First-principles data

rev-vdW-DF2 gives WMoSe2Te2 [P-6m2] (-2.4% biaxial strain in the (0001) plane) a wavenumber of the lowest-lying optical phonon at the Brillouin zone centre (negative if imaginary) of 25.83 cm-1.
PBEsol gives ordered Sn₀.₅Si₀.₅O₂ [P321, No. 150] a wavenumber of the lowest-lying optical phonon at the Brillouin zone centre (negative if imaginary) of -72.00 cm-1, an average high-frequency dielectric constant of 2.575, a directionally averaged long-wavelength refractive index of 1.605 and a birefringence (ne − no) of -0.045.
PET-OMat-S (machine-learned potential) predicts that Na₂CoSiO₄ [C2/m, No. 12] has a wavenumber of the lowest-lying optical phonon at the Brillouin zone centre (negative if imaginary) of 174.7 cm-1.
r2SCAN predicts that KCuH₃ [I4/mcm, No. 140] (+3% biaxial strain in the (001) plane) has a wavenumber of the lowest-lying optical phonon at the Brillouin zone centre (negative if imaginary) of -110.5 cm-1.
revPBE gives RuAl2 [I4/mmm] (at 12 GPa) a wavenumber of the lowest-lying optical phonon at the Brillouin zone centre (negative if imaginary) of 276.4 cm-1.
PBE predicts that Y₂PtZn [P4/mmm, No. 123] (+0.5% biaxial strain in the (001) plane) has a wavenumber of the lowest-lying optical phonon at the Brillouin zone centre (negative if imaginary) of 80.28 cm-1.
SevenNet-0 (machine-learned potential) gives KScZr2O6 [Amm2] a wavenumber of the lowest-lying optical phonon at the Brillouin zone centre (negative if imaginary) of -56.72 cm-1.
PBEsol gives ThB₆ [Pm3̄m, No. 221] (+1.6% biaxial strain in the (001) plane, other dimensions held) a wavenumber of the lowest-lying optical phonon at the Brillouin zone centre (negative if imaginary) of 162.9 cm-1.